Relaxed structures from a DFT study of a Si vacancy near the interface of SiO2 on Si(111)

They can include metastable forms and reference structures, such as a clean host or a free molecule. Learned potentials proposed many of the starting structures, and made any amorphous part.

A periodic cell (H12O170Si363), relaxed in HSE06:
545
Lattice="11.5491 13.3358 0 -11.5491 13.3358 0 -0.2515 0.7446 30.4363" pbc="T T T"
Si -2.007 3.623 0.566
Si 5.581 10.354 0.647
Si -2.008 16.952 0.591
Si -0.108 0.29 0.703
Si 0.018 6.9 0.749
Si 3.76 6.934 0.74
Si -5.948 10.336 0.705
Si -1.962 10.265 0.679
Si 1.839 10.285 0.732
Si -3.955 13.54 0.662
Si 7.599 13.546 0.663
Si -0.105 13.625 0.685
Si 0.02 20.251 0.735
Si 3.745 20.27 0.744
Si -1.976 23.608 0.651
Si 1.848 23.622 0.733
Si 1.96 3.461 0.752
Si -7.772 13.734 0.797
Si 3.768 13.743 0.805
Si 1.945 16.805 0.776
Si -5.872 16.94 0.84
Si 5.669 16.941 0.848
Si -3.938 6.853 0.857
Si -3.94 20.201 0.851
Si 7.574 9.187 1.327
Si -0.087 2.514 1.448
Si -3.959 9.171 1.357
Si -9.7 12.529 1.449
Si -3.905 15.798 1.418
Si 7.646 15.806 1.408
Si 1.898 5.728 1.489
Si -1.945 5.804 1.498
Si -0.062 9.141 1.501
Si -7.801 9.156 1.527
Si 3.748 9.162 1.506
Si -5.883 12.525 1.524
Si -2.008 12.482 1.467
Si 1.844 12.528 1.452
Si 5.662 12.53 1.504
Si 9.539 12.48 1.471
Si -0.091 15.841 1.464
Si -1.944 19.149 1.484
Si 1.885 19.07 1.5
Si -0.069 22.489 1.483
Si -5.886 19.158 1.595
Si 5.655 19.161 1.596
Si -7.727 15.844 1.767
Si 3.813 15.85 1.779
Si 7.609 9.171 3.735
Si -0.076 2.5 3.824
Si -0.076 9.148 3.849
Si -3.936 9.162 3.762
Si -9.701 12.505 3.82
Si -2.004 12.487 3.828
Si 1.84 12.507 3.824
Si 9.545 12.486 3.827
Si -3.905 15.809 3.802
Si -0.081 15.83 3.836
Si 7.644 15.812 3.795
Si -1.966 19.146 3.839
Si -0.078 22.488 3.834
Si -1.968 5.805 3.852
Si 1.874 5.781 3.854
Si -7.777 9.156 3.87
Si 3.77 9.161 3.853
Si -5.861 12.501 3.874
Si 5.683 12.501 3.857
Si 1.866 19.119 3.86
Si -5.863 19.163 3.923
Si 5.679 19.163 3.926
Si -7.756 15.829 4.055
Si 3.786 15.831 4.065
Si -3.912 4.701 4.61
Si -2.015 8.047 4.602
Si 1.851 8.024 4.61
Si -5.841 8.064 4.646
Si 5.709 8.072 4.619
Si -7.789 11.386 4.642
Si -3.927 11.368 4.61
Si -0.077 11.38 4.617
Si 3.756 11.388 4.633
Si 7.618 11.371 4.597
Si -1.995 14.706 4.624
Si 9.557 14.709 4.612
Si -3.905 18.038 4.606
Si -2.02 21.389 4.583
Si 1.847 21.362 4.611
Si -0.073 24.717 4.608
Si -0.057 4.701 4.651
Si 3.781 4.726 4.735
Si -9.722 14.706 4.666
Si -5.805 14.706 4.687
Si 1.822 14.705 4.679
Si 5.741 14.706 4.676
Si -0.063 18.037 4.653
Si 3.773 18.065 4.743
Si -3.912 4.709 6.969
Si -0.06 4.706 6.998
Si -2.005 8.049 6.973
Si 1.852 8.038 6.964
Si -5.844 8.055 7.004
Si 5.707 8.068 6.972
Si -7.78 11.382 7
Si -3.919 11.367 6.976
Si -0.081 11.382 6.977
Si 3.764 11.386 6.992
Si 7.628 11.37 6.959
Si -9.712 14.702 7.021
Si -5.817 14.703 7.028
Si -1.996 14.707 6.984
Si 1.828 14.703 7.033
Si 5.725 14.702 7.019
Si 9.555 14.709 6.973
Si -3.904 18.048 6.965
Si -0.065 18.045 7.001
Si -2.007 21.388 6.955
Si 1.855 21.373 6.962
Si -0.075 24.716 6.965
Si 3.787 4.72 7.059
Si 3.774 18.056 7.069
Si -3.928 20.278 7.748
Si -0.069 20.281 7.745
Si -0.088 0.253 7.788
Si -1.993 3.597 7.753
Si 1.856 3.595 7.793
Si -3.92 6.932 7.771
Si -0.07 6.937 7.756
Si 3.782 6.955 7.768
Si -5.846 10.276 7.782
Si -1.996 10.269 7.78
Si 1.836 10.26 7.755
Si 5.701 10.283 7.766
Si -7.765 13.605 7.791
Si -3.903 13.58 7.789
Si -0.094 13.589 7.807
Si 3.777 13.605 7.791
Si 7.644 13.583 7.769
Si -5.813 16.937 7.773
Si -1.991 16.932 7.764
Si 1.843 16.932 7.81
Si 5.722 16.933 7.773
Si 3.77 20.283 7.8
Si -1.995 23.606 7.757
Si 1.839 23.593 7.752
Si -0.089 0.252 10.144
Si -1.989 3.6 10.1
Si 1.866 3.597 10.137
Si -3.917 6.935 10.133
Si -0.055 6.934 10.114
Si 3.782 6.946 10.111
Si -5.845 10.27 10.139
Si -1.992 10.275 10.15
Si 1.829 10.256 10.111
Si 5.702 10.284 10.121
Si -3.908 13.584 10.141
Si 7.634 13.585 10.118
Si -5.797 16.937 10.117
Si -1.985 16.943 10.114
Si 5.727 16.931 10.117
Si -3.934 20.291 10.105
Si -0.054 20.287 10.099
Si -1.992 23.613 10.122
Si 1.833 23.587 10.105
Si -7.76 13.606 10.155
Si -0.099 13.59 10.167
Si 3.774 13.607 10.155
Si 1.843 16.933 10.159
Si 3.762 20.264 10.153
Si -1.988 19.195 10.826
Si -0.074 2.489 10.886
Si -1.977 5.825 10.883
Si 1.874 5.821 10.909
Si -0.082 9.138 10.941
Si -7.786 9.159 10.891
Si -3.913 9.163 10.921
Si 3.768 9.168 10.875
Si -9.699 12.467 10.882
Si -5.833 12.485 10.943
Si 1.839 12.472 10.904
Si 5.708 12.496 10.929
Si -3.879 15.807 10.914
Si -0.085 15.821 10.931
Si 3.794 15.85 10.907
Si 7.652 15.806 10.885
Si -7.728 15.855 10.892
Si 5.7 19.149 10.897
Si -5.853 19.159 10.888
Si -3.916 22.515 10.9
Si -0.086 22.488 10.938
Si -2.015 12.487 10.996
Si 9.534 12.487 10.953
Si 1.833 19.149 10.96
Si -1.99 19.209 13.15
Si -0.057 2.491 13.226
Si -1.958 5.82 13.229
Si 3.761 9.171 13.213
Si -9.702 12.452 13.225
Si 7.669 15.802 13.23
Si -7.698 15.882 13.236
Si 5.689 19.136 13.246
Si -5.872 19.162 13.239
Si 3.754 22.49 13.231
Si 1.891 5.816 13.27
Si -0.093 9.121 13.313
Si -3.908 9.16 13.281
Si -5.831 12.486 13.307
Si 1.831 12.465 13.257
Si 5.706 12.502 13.292
Si 9.51 12.502 13.323
Si -3.849 15.823 13.269
Si -0.084 15.817 13.286
Si 3.809 15.88 13.254
Si 1.815 19.142 13.341
Si -3.912 22.527 13.259
Si -0.105 22.484 13.314
Si -2.041 12.502 13.378
Si -9.631 14.715 13.833
Si -3.886 4.699 13.93
Si -5.858 8.04 13.942
Si 5.698 8.068 13.931
Si 1.893 14.723 13.938
Si -3.894 18.091 13.884
Si -0.033 4.703 14.029
Si 1.879 8.033 14.049
Si -7.773 11.361 14.036
Si 3.773 11.374 14.025
Si -5.791 14.742 14.021
Si 5.722 14.749 14.02
Si -0.109 24.726 14.049
Si -2.03 7.999 14.119
Si -0.111 11.357 14.064
Si 9.591 14.737 14.1
Si -0.167 18.035 14.067
Si -2.046 21.376 14.12
Si 1.847 21.376 14.062
Si -3.951 11.345 14.192
Si 7.593 11.376 14.17
Si -1.953 14.733 14.216
Si -7.753 18.072 14.171
Si 3.768 18.078 14.156
Si -9.549 14.693 16.113
Si 5.703 8.06 16.244
Si 1.967 14.584 16.222
Si 7.733 17.98 16.243
Si -3.497 18.147 16.156
Si -5.875 8.017 16.254
Si -0.951 18.211 16.292
Si 0.069 4.7 16.378
Si 1.921 7.985 16.402
Si -0.143 11.225 16.407
Si -7.798 11.342 16.384
Si 3.754 11.342 16.367
Si -5.721 14.756 16.359
Si 5.742 14.759 16.361
Si 1.813 21.328 16.412
Si -0.148 24.739 16.399
Si -2.072 7.893 16.506
Si 9.648 14.756 16.485
Si 3.835 18.08 16.535
Si -2.114 21.434 16.526
Si -3.983 11.297 16.606
Si 7.536 11.382 16.585
Si -1.823 14.649 16.635
Si -7.586 18.055 16.604
Si -7.674 13.605 17.027
Si -11.425 13.653 17.035
Si -4.113 6.765 17.146
Si 1.818 10.212 17.094
Si 0.133 13.426 17.118
Si 3.87 13.57 17.087
Si 7.644 13.675 17.146
Si -5.437 17.004 17.104
Si 5.816 16.981 17.139
Si -4.065 20.191 17.131
Si 1.754 23.596 17.09
Si 1.95 3.452 17.152
Si -1.869 3.682 17.23
Si -0.017 6.911 17.169
Si -3.879 13.599 17.212
Si -0.186 20.287 17.17
Si 3.905 7.027 17.297
Si -5.986 10.131 17.273
Si -2.063 10.092 17.294
Si 5.576 10.163 17.268
Si 3.813 20.365 17.296
Si -2.057 23.627 17.296
Si -0.886 16.521 17.855
H -7.749 13.656 18.505
O 0.573 16.087 18.518
H 3.861 13.543 18.567
O -10.985 13.815 18.623
O 1.612 2.99 18.721
O -4.655 6.464 18.699
O 1.687 10.275 18.723
O -5.251 17.226 18.729
O 6.126 17.216 18.749
O -4.583 19.819 18.678
O 1.618 23.66 18.718
O 0.499 13.496 18.75
O -4.157 13.779 18.828
O 7.472 13.88 18.768
O -1.795 3.917 18.87
O 4.165 7.441 18.899
O -6.298 9.816 18.883
O -2.038 9.848 18.935
O 5.264 9.849 18.879
O 4.113 20.76 18.894
O -1.991 23.43 18.943
O -1.739 17.117 19.113
Si 0.184 6.811 19.501
Si 0.942 14.854 19.519
Si -10.322 14.975 19.535
Si 0.177 20.146 19.485
Si -4.91 18.532 19.633
Si 6.552 18.505 19.642
Si -7.029 8.705 19.843
Si 4.568 8.721 19.846
H 1.288 19.203 19.752
H 1.214 5.817 19.878
O -1.283 6.275 20.04
O 2.475 14.792 20.035
O 0.641 8.264 20.114
O -3.542 11.598 20.101
O 0.602 21.615 20.077
Si 1.598 22.9 20.133
Si -2.023 4.828 20.202
Si 1.645 9.546 20.153
O 7.941 11.727 20.169
Si -3.56 13.199 20.193
Si 8.017 13.335 20.168
O -1.198 19.541 20.154
O -9.007 14.4 20.273
O -3.618 4.91 20.438
Si -2.664 10.272 20.361
O -2.079 13.77 20.423
O 9.533 13.818 20.379
Si -1.974 18.127 20.359
Si -2.65 23.78 20.376
O 3.175 9.186 20.529
O -3.566 18.299 20.489
O 3.125 22.53 20.491
O -6.185 18.696 20.637
O 0.142 1.926 20.693
O 5.305 18.692 20.672
O 0.097 15.042 20.871
O -3.62 9.171 21.041
O -3.529 22.576 20.991
O -6.067 8.468 21.146
O 5.574 8.468 21.113
O 1.118 10.639 21.215
O 1.1 23.967 21.224
O 7.142 13.942 21.344
O -1.489 10.522 21.413
O -4.413 13.664 21.442
Si 10.666 14.25 21.432
O 4.672 14.754 21.447
O -1.428 4.164 21.529
Si 3.077 14.943 21.535
O -1.509 24.095 21.452
Si -1.012 14.117 21.574
O -6.795 14.683 21.565
Si -8.39 14.768 21.709
O -1.468 17.49 21.731
O -0.119 26.253 21.918
Si 6.771 9.122 22.014
Si -0.161 11.155 22.038
Si -0.116 24.642 22.022
Si -4.878 9.124 22.056
O -0.333 12.754 22.072
O -8.832 16.265 22.14
O 2.69 16.421 22.076
Si -6.333 18.815 22.249
Si 5.918 14.215 22.318
Si 5.163 18.825 22.279
Si -5.552 14.152 22.428
O 1.421 6.78 22.595
O -5.263 10.593 22.622
O 6.382 10.576 22.591
O 2.498 13.864 22.622
O 1.366 20.146 22.578
O -4.941 6.07 22.681
O 3.969 6.407 22.747
O 10.071 15.127 22.661
O -4.89 19.385 22.671
O -1.607 15.048 22.762
O 3.907 19.745 22.761
Si -1.098 3.363 22.875
O -8.915 13.749 22.858
H 0.568 20.53 22.941
H 0.631 7.168 22.97
Si -1.139 16.592 23.012
O -6.407 17.398 23.024
O 5.5 12.892 23.112
O 5.088 17.425 23.081
O 0.443 3.494 23.238
O 0.417 16.625 23.311
O -6.018 12.94 23.355
O -4.957 15.291 23.388
O 6.428 15.261 23.42
O -4.355 21.686 23.394
Si 2 3.379 23.527
O -4.475 8.374 23.454
O -0.011 10.663 23.55
Si 1.989 16.719 23.512
Si 2.588 6.312 23.616
Si 2.519 19.669 23.612
O 0.013 24.198 23.555
Si 6.034 11.555 23.815
Si -5.531 11.523 23.914
Si -4.549 6.862 24.015
Si -4.482 20.19 23.99
O -1.845 4.008 24.136
O 2.507 4.779 24.084
Si -5.56 16.58 24.124
O 2.373 18.145 24.099
Si 2.259 14.018 24.234
Si 5.937 16.586 24.164
O -1.809 17.241 24.312
Si -9.289 14.02 24.416
O -3.158 6.288 24.635
O 0.757 13.592 24.602
O 2.443 15.584 24.565
O -3.099 19.603 24.628
O 4.829 10.99 24.724
O -10.806 13.579 24.685
O -9.225 15.61 24.659
O -6.746 11.003 24.835
O 7.286 11.84 24.82
O 7.225 17.323 24.768
O -4.327 17.362 24.778
O 2.301 10.777 24.903
O -4.23 11.715 24.875
H -1.673 13.082 24.897
H 9.845 13.113 24.901
O 2.375 7.115 25.021
Si 0.717 10.504 24.964
O -5.714 19.967 25.038
O 2.347 20.491 25.005
Si 0.701 23.921 24.975
O 2.282 24.206 24.984
Si -2.927 4.724 25.062
O 3.316 13.167 25.104
Si -2.919 18.052 25.121
O 5.781 19.93 25.066
O -6.542 16.192 25.345
O 0.559 22.359 25.3
O 0.558 8.962 25.354
O -8.248 13.23 25.363
O 4.988 16.247 25.419
Si 3.544 11.612 25.475
Si -8.012 11.648 25.606
Si -0.396 13.055 25.605
Si -0.45 26.399 25.647
O 0.05 11.539 26.009
Si 1.466 7.877 26.12
Si 1.449 21.274 26.095
O -0.018 24.88 26.057
Si 7.507 12.001 26.421
Si -4.014 11.948 26.466
O -2.493 4.621 26.617
Si -5.802 19.613 26.621
O -2.549 17.978 26.691
Si 5.733 19.623 26.658
O -2.608 11.276 26.91
O 8.898 11.295 26.867
O -4.037 13.513 26.858
O 7.501 13.555 26.85
O -0.509 13.96 26.926
Si -6.459 16.592 26.909
O 0.342 7.075 26.993
O 10.971 13.971 26.963
Si 5.102 16.632 26.978
O -5.757 18.049 27.003
O 0.323 20.474 26.966
O 3.753 11.483 27.081
O 5.845 18.07 27.075
O -4.531 7.093 27.163
O 2.452 8.549 27.212
O 6.336 11.267 27.222
O -7.789 11.451 27.199
O -4.5 20.363 27.163
O 2.454 21.915 27.192
O 4.383 6.817 27.255
O -5.186 11.227 27.279
O 4.352 20.134 27.284
O -7.902 16.654 27.604
O -5.613 15.472 27.69
O 5.925 15.487 27.747
O 3.66 16.724 27.669
O -0.616 3.159 27.801
O -0.916 9.35 27.802
O 8.497 15.73 27.847
O -0.625 16.485 27.781
O -0.946 22.717 27.784
Si -2.132 3.703 27.903
O -9.976 15.126 27.935
O 1.591 15.166 27.915
O -3.042 15.695 27.857
Si -2.142 17.018 27.928
Si 3.766 8.081 28.024
O -6.685 9.225 28.049
O 4.852 9.264 28.002
Si -6.538 10.827 28.021
Si 4.979 10.867 27.955
Si -4.254 14.665 27.969
Si 7.298 14.689 27.979
Si -0.003 15.008 28.027
Si 3.74 21.413 28.034
Si -0.024 1.671 28.052
O -2.094 7.041 28.087
Si -0.649 7.761 28.085
Si -2.223 10.263 28.109
O -2.086 20.394 28.122
Si -0.654 21.138 28.083
Si -2.267 23.619 28.07
O -3.498 22.579 28.249
Si -3.581 7.634 28.313
O -3.465 9.241 28.308
Si -3.584 20.97 28.305
Si -8.849 15.978 28.71
Si 2.693 16.012 28.731
O -2.321 4.431 29.342
O -2.317 17.734 29.37
O -2.098 24.453 29.44
O -0.448 1.096 29.498
O 3.423 7.672 29.534
O -2.046 11.103 29.473
O -6.475 11.35 29.536
O 5.026 11.384 29.479
O -4.288 14.062 29.463
O 7.296 14.064 29.464
O -0.424 14.43 29.477
O 0.008 20.98 29.54
O 3.363 21.014 29.54
O 2.004 3.823 29.597
O -0.014 7.599 29.553
O -8.033 14.918 29.634
O 3.497 14.936 29.647
O 1.971 17.172 29.618
O -4.266 7.207 29.694
H 1.592 10.998 29.677
O -4.282 20.568 29.686
H 1.62 24.331 29.678
H -6.278 17.698 29.796
H 5.253 17.704 29.806
